Simulation summary

Ga12IrLa4 (Im-3m, cubic)
functional: r²SCAN
field gradient Vzz (La): 6.27 ×10²¹ V/m²
field gradient's asymmetry (La): 0.00
quadrupole coupling size (La): 31.2 MHz
highest NQR line (La): 6.69 MHz
field gradient Vzz (Ir): 0.00 ×10²¹ V/m²

Cu2LaSr3O8 (Amm2, orthorhombic)
functional: r²SCAN
field gradient Vzz (La): -8.01 ×10²¹ V/m²
field gradient's asymmetry (La): 0.07
quadrupole coupling size (La): 39.9 MHz
highest NQR line (La): 8.54 MHz